First-principles data

## the gas-phase dissociation LaCl2(OEt)⁻ → LaCl2⁻ + OEt
ωB97M-V//ωB97X-D3(BJ) results
remark: not checked against measurements; a structure keeps a stray imaginary mode
dissociation energy at 0 K: 4.66 eV

## the gas-phase dissociation LaH(tBu)2⁺ → LaH(tBu) + tBu⁺
ωB97M-V//ωB97X-D3(BJ) results
remark: not checked against measurements
dissociation energy at 0 K: 2.98 eV

## gas-phase dissociation TaCl2(OH)⁻ (rearranged) → TaCl(OH) + Cl⁻
ωB97M-V//ωB97X-D3(BJ) results
remark: not checked against measurements; a ground state's spin is unsure
dissociation energy at 0 K: 2.36 eV

## the gas-phase dissociation MoF5(NiPr2)⁺ → MoF4(NiPr2) + F⁺
ωB97M-V//ωB97X-D3(BJ) results
remark: not checked against measurements; the ion is at best metastable
dissociation energy at 0 K: 11.54 eV

## the gas-phase dissociation Ru(C2H4)(CO)4⁻ (in loosely held pieces) → Ru(C2H4)(CO)3⁻ + CO
ωB97M-V//ωB97X-D3(BJ) results
remark: not checked against measurements
dissociation energy at 0 K: 0.44 eV

## gas-phase dissociation Fe(chd)(CO)3⁺ → Fe(CO)3⁺ + chd, chd: 1,3-cyclohexadiene
ωB97M-V//ωB97X-D3(BJ) results
remark: not checked against measurements; far from the other functionals; the double hybrid and the other functionals disagree
dissociation energy at 0 K: 1.90 eV

## gas-phase dissociation CrCp(OH)⁺ → CrCp + OH⁺
ωB97M-V//ωB97X-D3(BJ) results
remark: not checked against measurements
dissociation energy at 0 K: 10.87 eV

## gas-phase dissociation IrCp(CO)(thf)⁺ → IrCp(thf)⁺ + CO, thf: tetrahydrofuran
ωB97M-V//ωB97X-D3(BJ) results
remark: not checked against measurements
dissociation energy at 0 K: 2.19 eV

## gas-phase dissociation CoF(iPr-amd)⁻ → Co(iPr-amd) + F⁻, iPr-amd: N,N'-diisopropylacetamidinato
ωB97M-V//ωB97X-D3(BJ) results
remark: not checked against measurements
dissociation energy at 0 K: 3.03 eV

## AsCl₂(NiPr₂)⁺ → AsCl₂ + NiPr₂⁺ (rearranged), gas phase
ωB97M-V//ωB97X-D3(BJ) results
remark: not checked against measurements; the ion is at best metastable
dissociation energy at 0 K: -0.87 eV

## gas-phase dissociation Te(NH2)(NHtBu)⁺ → Te(NH2)⁺ + NHtBu
ωB97M-V//ωB97X-D3(BJ) results
remark: not checked against measurements; a ground state's spin is unsure; the ion is at best metastable
dissociation energy at 0 K: 3.02 eV

## gas-phase dissociation ScEt2(OH)⁺ → ScEt2⁺ (rearranged) + OH
ωB97M-V//ωB97X-D3(BJ) results
remark: not checked against measurements
dissociation energy at 0 K: 3.62 eV

## gas-phase reaction Y(NCO)₃⁻ → Y(NCO)₂ + NCO⁻
ωB97M-V//ωB97X-D3(BJ) results
remark: not checked against measurements
dissociation energy at 0 K: 3.42 eV

## gas-phase dissociation PtF(acac)⁻ → Pt(acac) + F⁻, acac: acetylacetonato
ωB97M-V//ωB97X-D3(BJ) results
remark: not checked against measurements
dissociation energy at 0 K: 2.96 eV

## gas-phase dissociation PtCl2(cod)⁻ → PtCl(cod)⁻ (rearranged) + Cl, cod: 1,5-cyclooctadiene
ωB97M-V//ωB97X-D3(BJ) results
remark: not checked against measurements
dissociation energy at 0 K: 3.08 eV

## the gas-phase dissociation Zr(NMe2)3(O2CH)⁻ → Zr(NMe2)2(O2CH) + NMe2⁻
ωB97M-V//ωB97X-D3(BJ) results
remark: not checked against measurements; the ion is at best metastable
dissociation energy at 0 K: 3.15 eV

## SiH₂(NiPr₂)⁺ → SiH₂ + NiPr₂⁺ (rearranged), gas phase
ωB97M-V//ωB97X-D3(BJ) results
remark: not checked against measurements
dissociation energy at 0 K: 1.48 eV

## TeCl(NiPr₂)⁺ → TeCl + NiPr₂⁺ (rearranged), gas phase
ωB97M-V//ωB97X-D3(BJ) results
remark: not checked against measurements; the ion is at best metastable
dissociation energy at 0 K: -1.06 eV

## gas-phase dissociation PdCpH⁺ (rearranged) → PdH⁺ + Cp
ωB97M-V//ωB97X-D3(BJ) results
remark: not checked against measurements
dissociation energy at 0 K: 4.13 eV

## the gas-phase dissociation Ti(C5Me5)H3⁻ → Ti(C5Me5)H2⁻ + H
ωB97M-V//ωB97X-D3(BJ) results
remark: not checked against measurements
dissociation energy at 0 K: 2.65 eV

## the gas-phase dissociation Y(NEtMe)2(OH)⁻ → Y(NEtMe)2⁻ + OH
ωB97M-V//ωB97X-D3(BJ) results
remark: not checked against measurements
dissociation energy at 0 K: 5.01 eV